First-principles data

r2SCAN+rVV10 predicts that GaGeO2(AsO4) [C2] has a magnetic moment of 0.0 μB per atom.
r2SCAN+rVV10 predicts that rhombohedral AgInF6 [R-3] has a magnetic moment of 0.0 μB per atom.
r2SCAN predicts that tetragonal LaYPd6 [P4/mmm] has a magnetic moment of 0.0 μB per atom.
r2SCAN+rVV10 predicts that tetragonal CsRh4Pd6Zn4As4 [I4/mmm] has a magnetic moment of 0.0 μB per atom.
r2SCAN predicts that norbergite-type Al3BO6 has a magnetic moment of 0.0 μB per atom.
r2SCAN predicts that triclinic Sm3Re2O9 [P-1] (remark: 4f moments left out) has a magnetic moment of 0.0 μB per atom.
r2SCAN predicts that monoclinic TlV4Se6S2 [Cm] (remark: the magnetic order is undecided) has a magnetic moment of 0.4 μB per atom.
BEEF-vdW predicts that hexagonal Pt3AgSn4 [P6_3/mmc] has a magnetic moment of 0.0 μB per atom.
r2SCAN+rVV10 predicts that tetragonal Ta2Se [P4/ncc] has a magnetic moment of 0.0 μB per atom.
r2SCAN gives orthorhombic CaSc3O5 [Cmcm] a magnetic moment of 0.0 μB per atom.
HSE06 gives tetragonal MgZn4O5 [I-4m2] a magnetic moment of 0.0 μB per atom.
r2SCAN gives tetragonal RbNa2Th6Mg8P8N6H [I4/mmm] a magnetic moment of 0.0 μB per atom.
r2SCAN predicts that triclinic Ba6Mg19In4 [P1] has a magnetic moment of 0.0 μB per atom.
r2SCAN gives W4Co4B3C [Pm] a magnetic moment of 0.0 μB per atom.
r2SCAN gives hexagonal Sc2HfC2Br [P6_3/mmc] a magnetic moment of 0.0 μB per atom.
r2SCAN gives monoclinic CuSc2Ti8N8 [C2] a magnetic moment of 0.0 μB per atom.